{"formula": "PdSnGe", "sg": "No. 216", "xc": "r²SCAN", "Pd 4d orbital occupancy per atom": 9.3, "occupied Pd 4d band centre relative to EF [eV]": -3.93, "Sn 5s orbital occupancy per atom": 1.4, "occupied Sn 5s band centre relative to EF [eV]": -7.46, "Sn 5p orbital occupancy per atom": 2.3, "occupied Sn 5p band centre relative to EF [eV]": -3.79}
{"formula": "C4H14Cl2N2O6Zn", "sg": "No. 15", "xc": "r²SCAN+rVV10", "N 2p orbital occupancy per atom": 3.8, "occupied N 2p band center relative to the valence band maximum [eV]": -6.69, "H 1s orbital occupancy per atom": 0.5, "occupied H 1s band center relative to the valence band maximum [eV]": -5.96, "Zn 3d orbital occupancy per atom": 10, "occupied Zn 3d band center relative to the valence band maximum [eV]": -4.19}
{"formula": "BaNi4As2", "sg": "No. 166", "xc": "r²SCAN", "As 4p orbital occupancy per atom": 4.1, "occupied As 4p band centre relative to EF [eV]": -4.18}
{"formula": "C8H8NO9Pr", "sg": "P-1", "xc": "r²SCAN+rVV10", "C 2p orbital occupancy per atom": 2.4, "occupied C 2p band center relative to the valence band maximum [eV]": -5.63, "O 2p orbital occupancy per atom": 4.7, "occupied O 2p band center relative to the valence band maximum [eV]": -3.65}
{"formula": "Ba2GaPuS5", "sg": "No. 36", "xc": "r²SCAN+rVV10", "Pu 5f orbital occupancy per atom": 5.3, "occupied Pu 5f band center relative to the valence band maximum [eV]": -0.58, "S 3p orbital occupancy per atom": 4.9, "occupied S 3p band center relative to the valence band maximum [eV]": -2.81}
{"formula": "Hf2Ir5Pt", "sg": "No. 55", "xc": "r²SCAN", "Hf 5d orbital occupancy per atom": 3.0, "occupied Hf 5d band centre relative to EF [eV]": -3.39, "Ir 5d orbital occupancy per atom": 7.9, "occupied Ir 5d band centre relative to EF [eV]": -3.03, "Pt 5d orbital occupancy per atom": 8.8, "occupied Pt 5d band centre relative to EF [eV]": -3.98}
{"formula": "Ba3RhBi", "sg": "Pm-3m", "xc": "r²SCAN+rVV10", "Ba 5p orbital occupancy per atom": 5.9, "occupied Ba 5p band centre relative to EF [eV]": -14.01, "Rh 4d orbital occupancy per atom": 9.1, "occupied Rh 4d band centre relative to EF [eV]": -2.35, "Bi 6s orbital occupancy per atom": 1.9, "occupied Bi 6s band centre relative to EF [eV]": -9.95}
{"formula": "BaCu5As3", "sg": "Cmcm", "xc": "r²SCAN", "As 4p orbital occupancy per atom": 4.3, "occupied As 4p band centre relative to EF [eV]": -3.65}